Relaxed structures from a DFT study of these cases:
- an O vacancy with added 2 H near the interface of Al2O3 on cation-terminated In0.5Ga0.5As(001)
- an O vacancy near the interface of Al2O3 on cation-terminated In0.5Ga0.5As(001)

They can include metastable forms and reference structures, such as a clean host or a free molecule. Learned potentials proposed many of the starting structures, and made any amorphous part.

A periodic cell (Al58As48Ga28H4In28O97, charge +1, net moment 1 μB), relaxed in HSE06:
263
Lattice="11.849 0 0 0 11.7451 0 0.4268 0.5867 31.418" pbc="T T T"
In 6.511 5.623 0.041
In 0.508 0.065 0.129
Ga 9.067 3.102 0.073
O 7.893 10.591 0.112
Ga 2.674 3.284 0.245
In 11.411 6.609 0.311
In 6.149 0.043 0.439
Ga 8.971 9.266 0.85
Ga 2.943 9.158 0.877
As 4.388 4.728 1.525
As 7.639 1.801 1.662
As 10.248 4.688 1.652
As 1.544 7.479 1.848
As 7.529 7.467 1.761
As 1.69 1.676 1.852
As 10.55 10.765 1.903
As 4.452 10.636 2.018
In 0.052 3.233 3.137
In 5.936 3.273 3.095
Ga 9.03 0.379 3.24
Ga 3.108 6.09 3.202
Ga 8.896 6.079 3.252
In 6.019 8.977 3.311
Ga 3.032 0.36 3.414
In 0.094 9.123 3.351
As 4.474 1.823 4.741
As 10.32 1.86 4.727
As 1.686 4.656 4.651
As 7.522 4.652 4.705
As 4.343 7.611 4.742
As 10.302 7.587 4.696
As 7.641 10.566 4.65
As 1.692 10.575 4.81
In 0.104 6.155 6.142
In 6.049 0.281 6.162
In 11.904 0.347 6.183
Ga 3.047 3.251 6.182
Ga 8.935 3.263 6.198
In 5.989 6.17 6.187
Ga 3.038 9.111 6.244
Ga 8.968 9.105 6.158
As 10.328 4.729 7.644
As 7.579 7.67 7.646
As 10.316 10.594 7.632
As 1.668 1.801 7.657
As 7.598 1.779 7.661
As 4.394 4.72 7.661
As 1.649 7.644 7.662
As 4.422 10.601 7.659
Ga 3.037 0.329 9.114
Ga 8.97 0.319 9.118
In 6.013 3.272 9.119
In 11.913 3.262 9.132
Ga 3.034 6.194 9.111
Ga 8.972 6.214 9.105
In 5.992 9.134 9.14
In 11.901 9.136 9.11
As 4.419 1.804 10.573
As 10.329 1.784 10.612
As 1.644 4.775 10.581
As 7.598 4.769 10.594
As 4.392 7.647 10.598
As 10.323 7.673 10.603
As 1.629 10.62 10.579
As 7.592 10.615 10.588
Ga 3.044 3.306 11.978
Ga 8.979 3.306 12.05
Ga 2.977 9.118 12.004
Ga 8.935 9.137 12.049
In 11.898 0.313 12.116
In 6.045 0.384 12.055
In 6.033 6.248 12.102
In 11.939 6.245 12.098
As 1.689 1.876 13.448
As 4.392 10.585 13.379
As 7.618 1.878 13.548
As 4.389 4.758 13.492
As 10.345 4.769 13.553
As 1.625 7.75 13.616
As 7.607 7.735 13.612
As 10.246 10.578 13.565
Ga 3.059 0.328 14.768
Ga 8.944 0.373 15.021
In 5.94 3.298 14.991
In 11.999 3.33 14.986
Ga 3.058 6.23 14.967
In 5.921 9.241 14.978
Ga 8.965 6.198 15.052
In 11.73 9.097 15.13
As 1.56 10.796 16.242
As 4.483 1.591 16.325
As 10.5 1.735 16.408
As 7.579 4.725 16.475
As 1.733 4.809 16.476
As 4.501 7.649 16.486
As 7.306 10.895 16.507
As 10.231 7.578 16.77
Ga 2.81 9.102 17.414
Ga 3.044 3.028 17.595
Ga 9.098 3.212 17.731
In 6.684 6.823 17.834
Ga 8.635 9.309 17.755
In 0.442 0.607 18.061
In 0.325 6.228 18.229
O 1.505 7.961 18.189
H 9.335 11.601 18.225
In 6.019 0.761 18.419
O 9.781 10.784 18.494
O 8.155 1.85 18.637
O 1.64 2.258 18.62
H 9.92 4.12 18.721
O 4.375 3.325 18.884
O 2.659 10.06 19.093
H 7.833 9.423 19.29
O 4.104 0.769 19.555
O 3.516 5.871 19.601
Al 1.369 8.918 19.636
Al 4.853 4.808 19.692
O 0.754 4.757 19.781
O 6.202 5.998 19.761
O 11.617 9.454 20.003
O 5.403 10.196 19.971
Al 1.221 3.107 20.083
O 11.811 11.95 20.066
Al 10.444 10.793 20.172
Al 3.814 10.871 20.155
Al 8.307 1.702 20.373
O 11.708 7.046 20.436
Al 4.347 2.261 20.545
O 6.57 1.367 20.573
Al 6.885 9.858 20.721
O 11.541 2.636 20.854
O 9.485 0.521 21.035
O 5.403 3.739 21.035
Al 3.141 6.75 20.986
O 2.32 8.273 20.978
O 2.736 3.111 21.132
Al 0.404 5.637 21.243
O 8.653 3.236 21.312
O 9.512 9.629 21.3
Al 6.211 6.722 21.388
O 7.123 8.244 21.417
Al 10.993 8.401 21.36
Al 11.535 0.979 21.702
O 3.054 10.672 21.824
Al 6.947 3.752 21.905
Al 10.363 3.374 21.958
O 2.056 5.716 22.038
O 4.564 6.867 22.014
O 7.259 11.074 21.957
O 4.427 1.158 22.092
Al 6.148 0.762 22.324
O 10.966 4.991 22.288
O 1.342 1.077 22.402
O 6.99 5.469 22.388
O 9.903 7.417 22.469
Al 2.15 9.227 22.498
Al 2.819 4.142 22.579
Al 8.504 8.489 22.584
O 0.343 8.952 22.596
Al 9.079 11.254 22.675
Al 2.949 0.445 22.792
O 10.976 11.356 22.839
O 6.76 2.412 22.998
O 10.969 2.27 23.215
O 4.171 4.693 23.552
Al 10.262 6.097 23.575
O 1.48 3.759 23.689
O 2.934 8.101 23.653
O 8.788 9.822 23.74
O 8.902 0.918 23.818
Al 3.821 6.545 23.757
Al 11.826 10.182 23.832
Al 1.09 2.035 23.881
O 7.638 7.637 23.939
Al 7.255 5.956 24.1
O 1.781 10.291 24.115
O 6.209 12.087 24.243
O 2.834 1.335 24.347
O 8.95 5.148 24.253
Al 7.408 1.605 24.399
O 11.759 6.388 24.493
O 5.296 6.711 24.725
Al 1.137 5.137 24.809
Al 10.265 1.61 24.894
Al 2.432 8.958 25.122
O 12.061 1.358 25.217
Al 4.982 4.671 25.214
O 6.76 4.654 25.177
O 2.682 5.85 25.205
Al 8.243 8.886 25.156
O 11.07 9.548 25.283
O 6.398 9.501 25.38
O 9.541 7.516 25.565
Al 8.538 4.066 25.696
O 7.925 2.391 25.826
O 10.269 3.319 25.783
Al 11.438 7.773 25.776
Al 6.093 11.195 25.783
Al 3.717 1.464 25.89
O 4.582 3.051 25.935
Al 5.436 8.113 25.877
O 1.293 8.273 26.246
O 3.77 8.691 26.22
O 9.752 12.19 26.26
O 1.036 4.289 26.352
O 4.594 11.787 26.463
O 8.629 9.65 26.728
Al 10.31 10.476 26.728
Al 0.74 1.007 26.838
O 4.517 5.354 26.905
O 2.393 1.462 27.099
Al 11.416 3.627 27.121
Al 2.634 5.06 27.05
O 11.164 6.533 27.095
Al 9.401 6.606 27.076
O 6.58 7.427 27.075
O 12.104 11.147 27.107
O 8.679 5.023 27.215
O 6.956 12.009 27.151
Al 8.453 1.248 27.325
Al 2.636 8.054 27.622
Al 4.852 3.652 27.721
O 11.548 2.017 27.871
O 1.938 6.412 27.992
Al 5.585 6.326 28.147
Al 7.644 8.802 28.057
O 3.111 3.768 28.216
O 10.858 9.395 28.213
Al 5.451 12.078 28.323
O 4.917 2.055 28.395
O 8.554 2.663 28.396
O 4.178 7.533 28.449
O 6.076 9.672 28.44
O 6.212 4.623 28.488
Al 12.132 6.161 28.493
O 8.876 7.429 28.478
Al 0.406 10.34 28.635
Al 3.091 1.911 28.745
Al 7.941 4.225 28.708
O 11.747 4.45 28.708
O 2.005 9.487 28.701
O 9.274 12.078 28.821
O 3.744 11.865 29.101
Al 10.697 1.262 29.269
Al 5.218 8.547 29.449
Al 10.008 8.441 29.47
O 8.474 9.501 29.502
O 11.462 7.158 29.709
O 6.216 7.106 29.751
Al 3.065 10.454 29.769
Al 8.106 11.159 29.774
O 11.813 11.668 29.766
O 6.542 12.011 29.805
O 1.711 2.065 29.895
Al 0.638 3.476 30.034
O 8.302 4.724 30.42
O 10.872 2.614 30.534
O 4.213 9.369 30.601
H 4.129 3.195 30.687
O 1.499 4.591 31.056
O 10.449 8.786 31.188
O 2.193 10.775 31.253

A periodic cell (Al58As48Ga28H4In28O97, charge +1, net moment 1 μB), relaxed in HSE06:
263
Lattice="11.849 0 0 0 11.7451 0 0.4268 0.5867 31.418" pbc="T T T"
In 6.506 5.629 0.043
In 0.488 0.085 0.116
Ga 9.06 3.114 0.078
O 7.88 10.6 0.136
Ga 2.666 3.283 0.235
In 11.418 6.6 0.306
In 6.137 0.047 0.469
Ga 2.919 9.155 0.87
Ga 8.963 9.264 0.852
As 4.404 4.696 1.519
As 10.266 4.671 1.649
As 7.658 1.786 1.669
As 1.71 1.652 1.841
As 1.561 7.445 1.836
As 7.546 7.441 1.76
As 10.564 10.741 1.898
As 4.455 10.594 2.022
In 0.065 3.195 3.123
In 5.95 3.24 3.09
Ga 9.047 0.34 3.234
Ga 3.128 6.048 3.188
Ga 8.912 6.037 3.243
In 6.027 8.932 3.304
In 0.106 9.084 3.332
Ga 3.042 0.316 3.405
As 1.722 4.592 4.632
As 7.677 10.495 4.633
As 4.508 1.758 4.724
As 10.357 1.797 4.718
As 7.558 4.589 4.696
As 4.376 7.542 4.736
As 10.34 7.52 4.675
As 1.722 10.508 4.796
In 6.083 0.202 6.133
In 0.141 6.08 6.117
Ga 9.006 9.017 6.134
In 0.085 0.269 6.168
Ga 3.08 3.173 6.158
Ga 8.968 3.184 6.184
In 6.022 6.092 6.173
Ga 3.07 9.033 6.227
As 1.723 1.701 7.633
As 7.649 1.671 7.638
As 4.444 4.616 7.638
As 10.386 4.629 7.616
As 1.7 7.54 7.643
As 7.639 7.563 7.624
As 4.479 10.502 7.631
As 10.372 10.479 7.606
Ga 3.099 0.22 9.082
Ga 9.019 0.185 9.079
In 6.053 3.148 9.09
In 11.965 3.153 9.101
Ga 3.088 6.079 9.085
Ga 9.028 6.088 9.076
In 6.049 9.022 9.102
In 11.954 9.019 9.093
As 1.728 10.479 10.54
As 10.409 1.619 10.553
As 4.478 1.674 10.561
As 1.717 4.637 10.555
As 7.676 4.603 10.552
As 4.481 7.507 10.556
As 10.383 7.533 10.575
As 7.647 10.486 10.562
In 6.098 0.24 12.04
Ga 9.034 3.085 11.986
Ga 3.105 3.169 11.974
In 6.115 6.082 12.041
Ga 3.092 8.982 11.963
Ga 8.987 8.986 12.007
In 12.004 6.094 12.058
In 12.007 11.92 12.058
As 10.435 4.513 13.438
As 4.487 10.427 13.398
As 1.785 1.701 13.456
As 7.702 1.672 13.548
As 4.503 4.591 13.468
As 1.749 7.591 13.53
As 10.359 10.423 13.468
As 7.671 7.553 13.56
Ga 3.134 11.884 14.805
Ga 9.055 5.936 14.875
Ga 3.184 6.104 14.902
In 6.024 3.099 14.985
In 12.014 3.09 14.97
In 11.878 8.963 14.99
In 6.034 9.069 14.993
Ga 9.048 11.86 14.985
As 1.908 4.552 16.322
As 1.565 10.694 16.269
As 4.59 1.395 16.39
As 10.476 1.552 16.434
As 7.646 4.585 16.407
As 10.5 7.222 16.426
As 4.46 7.585 16.501
As 7.582 10.564 16.528
Ga 8.729 8.548 17.392
Ga 2.761 9.038 17.541
Ga 3.13 2.855 17.647
Ga 9.077 3.065 17.734
In 6.631 6.646 17.711
In 0.565 6.014 17.954
In 0.452 0.55 18.107
O 1.434 7.884 18.239
In 5.992 0.687 18.59
O 1.607 2.257 18.642
H 8.166 10.784 18.613
O 8.039 1.843 18.711
H 9.947 3.948 18.7
O 4.396 3.359 18.914
H 8.532 8.207 18.929
O 2.573 10.021 19.158
O 3.989 0.84 19.618
O 3.485 5.937 19.606
O 8.374 10.73 19.564
O 0.703 4.846 19.749
Al 4.825 4.877 19.714
O 6.179 6.086 19.73
Al 1.083 8.735 19.732
O 11.306 9.504 19.875
O 5.514 10.472 19.858
O 11.528 11.972 20.025
Al 1.189 3.174 20.079
Al 3.769 10.902 20.14
Al 10.129 10.858 20.242
Al 8.234 1.773 20.453
Al 4.343 2.327 20.596
O 11.861 7.292 20.577
O 6.479 1.484 20.667
Al 7.008 10.155 20.715
O 11.514 2.703 20.849
Al 3.145 6.843 20.991
O 2.317 8.357 20.997
O 2.699 3.193 21.125
O 5.358 3.852 21.08
O 9.454 0.702 21.236
Al 0.415 5.76 21.218
O 8.602 3.347 21.326
Al 6.232 6.892 21.338
O 7.129 8.46 21.349
Al 10.904 8.548 21.432
O 9.495 9.793 21.563
Al 11.406 1.042 21.717
O 3.091 10.743 21.843
Al 10.333 3.473 21.939
Al 6.911 3.881 21.937
O 2.06 5.788 22.024
O 4.582 6.986 21.996
O 7.212 11.238 22.097
O 4.377 1.287 22.159
O 10.939 5.108 22.22
Al 6.091 0.903 22.437
O 1.269 1.115 22.374
O 6.985 5.62 22.357
O 9.838 7.526 22.493
O 0.322 9.175 22.543
Al 2.145 9.319 22.497
Al 2.801 4.216 22.575
Al 8.445 8.644 22.656
Al 2.898 0.524 22.789
Al 9.027 11.394 22.849
O 10.914 11.523 23.028
O 6.71 2.567 23.07
O 10.942 2.395 23.225
O 4.155 4.782 23.544
Al 10.238 6.173 23.545
O 1.454 3.837 23.676
Al 3.813 6.627 23.75
O 2.895 8.164 23.656
O 8.823 1.093 23.922
Al 1.025 2.114 23.85
O 8.698 9.95 23.874
Al 11.826 10.307 23.884
O 7.579 7.747 23.954
Al 7.223 6.059 24.088
O 1.782 10.368 24.141
O 8.926 5.239 24.244
O 6.141 0.494 24.322
O 2.77 1.404 24.346
Al 7.325 1.773 24.499
O 11.728 6.463 24.477
O 5.27 6.794 24.736
Al 1.111 5.208 24.809
Al 10.251 1.69 24.911
O 6.738 4.738 25.147
Al 2.408 9.018 25.132
O 12.039 1.458 25.229
Al 4.959 4.735 25.206
O 2.663 5.906 25.212
Al 8.185 8.954 25.232
O 11.052 9.605 25.296
O 6.355 9.582 25.434
O 9.493 7.59 25.599
Al 8.51 4.157 25.699
O 10.225 3.389 25.789
Al 11.405 7.838 25.784
Al 6.06 11.277 25.821
Al 3.681 1.517 25.879
O 4.565 3.103 25.922
Al 5.408 8.179 25.91
O 7.838 2.517 25.951
O 1.268 8.322 26.249
O 3.742 8.753 26.233
O 9.73 0.517 26.283
O 1.003 4.356 26.35
O 4.556 11.851 26.495
Al 10.282 10.539 26.749
Al 0.721 1.073 26.841
O 8.605 9.713 26.791
O 4.512 5.402 26.902
Al 2.618 5.114 27.041
O 2.374 1.518 27.107
Al 11.387 3.683 27.123
O 11.143 6.578 27.088
Al 9.38 6.66 27.093
O 6.58 7.476 27.079
O 12.083 11.209 27.102
O 8.66 5.077 27.231
O 6.929 12.077 27.187
Al 8.436 1.309 27.36
Al 2.62 8.105 27.625
Al 4.839 3.699 27.71
O 11.528 2.076 27.875
O 1.927 6.463 27.991
Al 5.587 6.36 28.143
Al 7.644 8.837 28.107
O 3.097 3.823 28.205
O 10.854 9.44 28.223
O 4.902 2.118 28.413
O 4.175 7.574 28.433
Al 5.433 12.149 28.355
O 8.635 2.702 28.468
O 6.217 4.651 28.475
Al 12.121 6.203 28.479
O 8.872 7.463 28.511
O 6.087 9.699 28.489
Al 0.396 10.399 28.629
Al 3.076 1.968 28.75
Al 7.947 4.254 28.721
O 11.733 4.498 28.714
O 1.995 9.543 28.694
O 9.251 12.095 28.831
O 3.733 11.92 29.128
Al 10.652 1.327 29.262
Al 10.02 8.476 29.487
Al 5.205 8.568 29.462
O 8.482 9.526 29.55
O 11.467 7.194 29.706
O 6.197 7.12 29.759
Al 3.057 10.496 29.773
Al 8.089 11.183 29.796
O 11.79 11.727 29.755
O 6.532 12.055 29.83
O 1.699 2.111 29.896
Al 0.623 3.516 30.036
O 8.289 4.747 30.437
O 10.867 2.65 30.547
O 4.191 9.39 30.597
H 4.113 3.21 30.66
O 1.493 4.615 31.073
O 10.462 8.792 31.206
O 2.173 10.787 31.256

A periodic cell (Al58As48Ga28H4In28O97), relaxed in HSE06:
263
Lattice="11.849 0 0 0 11.7451 0 0.4268 0.5867 31.418" pbc="T T T"
In 6.501 5.645 0.043
In 0.512 0.084 0.122
Ga 9.063 3.117 0.075
Ga 2.685 3.285 0.25
O 7.854 10.58 0.158
In 11.404 6.616 0.306
In 6.125 0.054 0.477
Ga 2.933 9.15 0.87
Ga 8.958 9.266 0.873
As 4.406 4.714 1.533
As 7.657 1.794 1.668
As 10.265 4.679 1.651
As 7.54 7.446 1.778
As 1.557 7.454 1.837
As 1.715 1.659 1.854
As 10.566 10.751 1.899
As 4.45 10.601 2.034
In 0.069 3.211 3.129
In 5.957 3.256 3.099
Ga 9.048 0.354 3.238
Ga 3.125 6.065 3.2
Ga 8.915 6.047 3.254
In 6.03 8.949 3.32
In 0.111 9.099 3.339
Ga 3.041 0.326 3.421
As 1.719 4.613 4.643
As 7.676 10.52 4.643
As 4.508 1.776 4.731
As 10.354 1.819 4.722
As 7.558 4.607 4.709
As 10.341 7.539 4.682
As 4.373 7.563 4.746
As 1.718 10.525 4.811
In 0.141 6.106 6.136
Ga 9.009 9.043 6.144
In 6.084 0.228 6.152
In 0.083 0.296 6.181
Ga 3.082 3.195 6.17
Ga 8.971 3.207 6.199
In 6.024 6.118 6.189
Ga 3.071 9.056 6.245
As 1.72 1.73 7.642
As 4.442 4.644 7.648
As 10.383 4.658 7.63
As 7.639 7.598 7.632
As 4.477 10.53 7.646
As 10.368 10.511 7.616
As 7.647 1.703 7.653
As 1.7 7.571 7.658
Ga 9.017 0.219 9.099
Ga 3.094 0.252 9.102
In 6.054 3.187 9.112
In 11.969 3.187 9.121
Ga 3.09 6.11 9.104
Ga 9.029 6.128 9.094
In 6.056 9.059 9.124
In 11.957 9.06 9.11
As 4.471 1.713 10.569
As 10.405 1.659 10.564
As 1.715 4.677 10.571
As 7.665 4.661 10.565
As 4.486 7.542 10.567
As 10.391 7.575 10.585
As 1.72 10.521 10.563
As 7.647 10.527 10.584
Ga 9.035 3.146 11.991
Ga 3.108 3.211 11.996
Ga 3.092 9.012 11.979
Ga 8.997 9.026 12.029
In 6.09 0.287 12.062
In 0.163 6.146 12.088
In 6.11 6.132 12.089
In 11.993 11.965 12.091
As 10.426 4.575 13.447
As 4.478 10.465 13.402
As 1.768 1.763 13.47
As 7.677 1.765 13.535
As 4.489 4.633 13.497
As 10.353 10.464 13.5
As 1.782 7.613 13.557
As 7.692 7.6 13.583
Ga 3.127 11.942 14.802
Ga 9.052 5.961 14.935
In 6.043 3.197 15.039
In 12.043 3.212 14.995
Ga 3.203 6.127 14.993
In 11.897 8.977 15.002
In 6.036 9.12 14.999
Ga 9.008 11.952 14.959
As 1.59 10.703 16.264
As 4.573 1.459 16.367
As 10.429 1.67 16.365
As 10.521 7.258 16.437
As 1.857 4.648 16.453
As 7.593 4.719 16.501
As 4.616 7.541 16.534
As 7.541 10.685 16.486
Ga 8.821 8.743 17.401
Ga 2.905 9.019 17.404
Ga 3.097 2.868 17.667
Ga 9.027 3.137 17.743
In 6.916 6.92 17.94
In 0.327 0.583 17.988
In 0.491 6.11 18.168
O 1.569 7.904 18.183
H 9.921 9.568 18.35
In 6.017 0.707 18.529
O 7.996 1.887 18.706
O 1.61 2.143 18.66
H 9.943 3.953 18.727
H 8.061 10.847 18.669
O 4.405 3.337 18.916
O 2.77 9.99 19.087
O 4.039 0.828 19.591
O 3.496 5.895 19.601
Al 1.424 8.881 19.614
O 8.29 10.815 19.615
Al 4.859 4.864 19.686
O 0.752 4.679 19.779
O 6.195 6.085 19.772
O 11.228 11.867 19.815
O 5.541 10.446 19.887
Al 10.173 10.413 19.874
O 11.701 9.444 20.011
Al 1.208 3.025 20.121
Al 3.849 10.909 20.144
O 11.749 7.017 20.446
Al 8.209 1.772 20.451
Al 4.405 2.292 20.592
O 6.451 1.491 20.682
Al 7.008 10.145 20.754
O 11.503 2.553 20.854
Al 3.135 6.755 21.002
O 2.323 8.279 21.001
O 5.36 3.848 21.084
O 2.722 3.093 21.157
Al 0.404 5.587 21.226
O 8.573 3.375 21.302
O 7.129 8.43 21.344
O 9.578 9.494 21.283
O 9.397 0.861 21.394
Al 6.221 6.872 21.378
Al 11.055 8.367 21.382
Al 11.302 0.843 21.548
O 3.057 10.695 21.798
Al 10.299 3.318 21.945
Al 6.913 3.872 21.94
O 2.055 5.709 22.035
O 4.564 6.937 22.014
O 7.227 11.235 22.129
O 4.374 1.212 22.154
O 10.95 4.946 22.249
O 1.196 1.012 22.311
O 6.978 5.6 22.389
Al 6.093 0.89 22.451
O 9.918 7.405 22.499
Al 2.146 9.258 22.497
Al 2.818 4.139 22.59
Al 8.55 8.547 22.551
O 0.348 8.98 22.623
Al 2.852 0.482 22.751
Al 9.014 11.465 22.846
O 10.893 11.397 22.917
O 6.726 2.553 23.085
O 10.915 2.386 23.321
Al 10.269 6.046 23.531
O 4.163 4.739 23.558
O 1.459 3.761 23.678
O 2.919 8.133 23.665
O 8.787 9.894 23.728
Al 0.912 2.049 23.776
Al 3.821 6.588 23.754
Al 11.798 10.22 23.838
O 7.626 7.727 23.907
O 8.823 1.044 24.035
Al 7.238 6.047 24.105
O 1.766 10.333 24.109
O 6.135 0.494 24.34
O 2.737 1.351 24.307
O 8.927 5.204 24.281
Al 7.317 1.769 24.53
O 11.731 6.378 24.493
O 5.285 6.785 24.729
Al 1.125 5.136 24.803
Al 10.246 1.7 24.979
Al 2.406 9.001 25.12
Al 8.235 8.954 25.142
O 12.03 1.404 25.231
Al 4.963 4.698 25.211
O 6.737 4.73 25.174
O 2.666 5.862 25.211
O 11.053 9.585 25.298
O 6.379 9.576 25.39
O 9.502 7.582 25.599
Al 8.503 4.149 25.735
Al 3.662 1.484 25.836
Al 11.405 7.793 25.757
Al 6.067 11.262 25.825
O 4.559 3.069 25.923
O 10.219 3.38 25.859
Al 5.42 8.181 25.881
O 7.828 2.512 25.986
O 1.269 8.294 26.236
O 3.746 8.745 26.224
O 9.749 0.52 26.359
O 1.014 4.324 26.366
O 4.557 11.837 26.491
O 8.609 9.717 26.73
Al 10.298 10.524 26.741
Al 0.728 1.051 26.836
O 4.511 5.379 26.9
Al 2.618 5.093 27.041
O 2.38 1.501 27.094
O 11.14 6.564 27.096
Al 9.377 6.66 27.091
O 6.566 7.478 27.076
O 12.106 11.185 27.108
Al 11.406 3.671 27.155
O 6.932 12.062 27.202
O 8.641 5.088 27.255
Al 8.43 1.31 27.399
Al 2.621 8.088 27.612
Al 4.838 3.678 27.715
O 11.557 2.061 27.899
O 1.928 6.447 27.99
Al 5.578 6.354 28.134
Al 7.637 8.858 28.055
O 3.097 3.805 28.211
O 10.84 9.45 28.232
O 4.906 2.101 28.43
O 4.168 7.562 28.434
O 6.064 9.706 28.45
Al 5.426 12.126 28.352
O 8.605 2.712 28.495
O 6.201 4.648 28.492
Al 12.121 6.204 28.484
O 8.861 7.48 28.495
Al 0.4 10.383 28.635
Al 3.077 1.948 28.736
Al 7.931 4.265 28.736
O 11.745 4.496 28.737
O 1.993 9.517 28.699
O 9.244 12.123 28.894
O 3.722 11.9 29.118
Al 10.678 1.311 29.283
Al 5.208 8.567 29.442
Al 9.995 8.486 29.48
O 8.458 9.54 29.517
O 11.462 7.203 29.705
O 6.194 7.122 29.756
Al 3.055 10.477 29.769
Al 8.079 11.187 29.817
O 11.807 11.71 29.769
O 6.513 12.037 29.844
O 1.717 2.101 29.907
Al 0.643 3.51 30.049
O 8.288 4.764 30.45
O 10.883 2.647 30.56
O 4.202 9.385 30.594
H 4.141 3.214 30.686
O 1.509 4.607 31.088
O 10.432 8.793 31.203
O 2.182 10.777 31.258
